DFT results

Y2BiSb3O8Br2 [I4mm]; GGA-PBEsol; average volume per atom 16 Å³ per atom